Ca2NiPt3Si4 (No. 115) by AM05 → DOS near EF (about ±0.4 eV) 0.475 states/eV per atom
Al4PdPt3Sr2 (No. 115), Va_Pt⁰ (4-fold site), 30-atom host supercell by LDA → DOS near EF (about ±0.4 eV) 0.492 states/eV per atom
1T-niobium(IV) selenide by HSE06 → DOS near EF (about ±0.4 eV) 0.461 states/eV per atom
ordered TaW0.5Mo0.5N2 (No. 10) by HISS → DOS near EF (about ±0.4 eV) 0.294 states/eV per atom
As3La4Se (No. 13) by PBEsol → DOS near EF (about ±0.4 eV) 0.282 states/eV per atom
As4Cu3MnSr2 (No. 115) by HSE06 (remark: not the ground state) → DOS near EF (about ±0.4 eV) 0.133 states/eV per atom, spin polarization near the Fermi level 21.86 %, largest local magnetic moment (spin contribution) 4.448 μB
Mg2Au3Ag4 (C2/m) by LDA (VWN) → DOS near EF (about ±0.4 eV) 0.259 states/eV per atom
F5Pd2Rb (No. 74) by r2SCAN → DOS near EF (about ±0.4 eV) 0.521 states/eV per atom
ordered VPtS0.5Se3.5 (No. 6), S_Se⁰ (site 7 of 7), 24-atom host supercell by r2SCAN → DOS near EF (about ±0.4 eV) 0.254 states/eV per atom, spin polarization near the Fermi level 60.87 %, total spin moment per cell 3.999 μB, largest local magnetic moment (spin contribution) 1.384 μB
Hf5Te4 (No. 87), Pt_Hf (12-fold site), 6.67% Pt-doped by r2SCAN-L → DOS near EF (about ±0.4 eV) 0.578 states/eV per atom
Ga12Mg (No. 204) by vdW-DF3-opt2 → DOS near EF (about ±0.4 eV) 0.405 states/eV per atom
Au2BaSn (No. 194) by TM → DOS near EF (about ±0.4 eV) 0.495 states/eV per atom